Computed values

compound, symmetry, case, theory, remark, result
the gas-phase abstraction Pt(MeCp)(CH3)3 + CH3 → Pt(cyclo[C(CH2)CHCHCHCH])(CH3)3 + CH4, -, -, transition-state theory with Eckart tunneling on PBE0-D3(BJ)//ωB97X-D3(BJ), not checked against measurements, "log10 rate constant (cm3 molecule-1 s-1, 100 °C, high-P limit) -16.2; log10 rate constant (cm3 molecule-1 s-1, 200 °C, high-P limit) -15.7; log10 rate constant (cm3 molecule-1 s-1, 300 °C, high-P limit) -15.3; log10 rate constant (cm3 molecule-1 s-1, 400 °C, high-P limit) -15.0"
F on O's site in amorphous In-Ga-Zn oxide (In:Ga:Zn = 3:1:1), -, "at an O site originally bonded to Ga at 1.87 Å, In at 2.18 Å, In at 2.25 Å, In at 2.30 Å, Fermi level at the conduction band minimum, against ½F2 and ½O2", HISS, a learned potential made the glass; not checked against measurements; one site in one model, ΔEf (charge +1) -0.32 eV
cubic Cu, Fm-3m, "cleavage along a (111) plane doped with Be at Cu sites, Be coverage 4.52 atoms nm⁻² or 1 per 4 primitive 1×1 cells, no net cell charge, cleavage through a 2.06 Å interlayer gap", r2SCAN, not checked against measurements, change in rigid work of separation per Be atom relative to the pure crystal 0.15 eV; ideal cleavage strength (rigid separation) 23.2 GPa; relative change in maximum cleavage stress compared with the pristine crystal 4.1 %
amorphous phase of In-Ga-Zn-O with 1:3:6 cation stoichiometry, -, "O atom (bonded to 1 In, 1 Ga and 2 Zn; 2.48 Å from the defect) at interstitial H (charge +1; as a hydroxyl; nearest metals Ga at 2.4 Å, Zn at 2.4 Å, Ga at 2.6 Å, In at 2.9 Å and Ga at 3.1 Å)", HSE06 on r2SCAN geometries, such values missed their lab check; a learned potential made the glass, electric quadrupole coupling constant C_Q of the O-17 nucleus 2.87 MHz
N* on Ru(0001) with 11.8 pre-adsorbed O* per nm², -, periodic surface cell of 1.02 square nanometres, rev-vdW-DF2, -, shortest adsorbate-to-substrate N–Ru bond distance 1.92 Å
hydrogen-terminated Si(111) surface, -, "reaction SiCl2(g) + H* → SiHCl2* (insertion in a surface bond) at a surface Si atom, 1.15 nm² simulation cell", r2SCAN+rVV10, -, "ZPE(TS) − ZPE(adsorbed state) 0.00 eV; zero-point energy correction to the transition-state energy relative to the separated reactants 0.00 eV; change in zero-point energy on adsorption, before reaction 0.00 eV; zero-point vibrational contribution to the energy of reaction, with the separated reactants as the zero of energy and the product as the final state 0.07 eV"
the aqueous equilibrium [Sr(H2O)9]²⁺ + F⁻ ⇌ [SrF(H2O)7]⁺ + 2 H2O, -, -, ωB97M-V/SMD//B3LYP-D4 with no outer waters, this method missed its lab check; the method's mean absolute error on like measurements is 8.1 log units, log stability constant (log₁₀ K) at 25 °C 10.8; ΔG° of reaction at 25 °C -61.6 kJ/mol
amorphous phase of In-Ga-Zn-O with 1:1:4 cation stoichiometry, -, "Ga atom (with a share of the trapped electrons; neighbours O at 1.84, 1.86 and 1.90 Å; nearest metal Zn at 2.51 Å; 1.63 Å from the defect) at an O vacancy (charge 0; the missing O was bonded to 1 Ga and 2 Zn; nearest metals Zn at 1.5 Å, Ga at 1.6 Å, Zn at 1.8 Å, Zn at 3.4 Å and In at 3.6 Å)", r2SCAN, a learned potential made the glass, excess s-electron population in the atomic sphere over that of the same atom in the absence of the defect 0.07